{"compound": "Zn6S5Se", "space_group": "P3m1, No. 156", "method": "PBE", "electron band mass [m0]": 0.16}
{"compound": "GeSiCSn", "space_group": "Pmm2", "system": "at 10 GPa", "method": "TPSS", "mean density of states in a window of roughly ±0.2 eV centred on E_F [states/eV per atom]": 0.234, "average Fermi velocity [10⁵ m/s]": 8.993}